Relaxed structures from a DFT study of the gas-phase protolysis CrO2Cl2 + (CH3)2NNH2 → CrO2(CH3N(CH3)NH)Cl + HCl

They can include metastable forms and fragments. Learned potentials proposed many of the starting structures.

A free molecule (2 C, 1 Cl, 1 Cr, 7 H, 2 N and 2 O atoms, singlet), relaxed in ωB97X-D3(BJ):
15
pbc="F F F"
Cr 0.916 -1.416 0.326
C 0.113 1.016 -1.129
H 1.139 0.867 -1.49
H -0.583 0.59 -1.862
H -0.092 2.088 -0.98
N -0.06 0.303 0.143
C -1.419 0.362 0.699
H -1.694 1.413 0.877
H -1.428 -0.191 1.646
H -2.106 -0.108 -0.015
N 0.945 0.341 1.086
H 1.745 0.839 0.699
Cl -0.499 -2.23 -1.188
O 2.305 -1.53 -0.358
O 0.718 -2.342 1.547
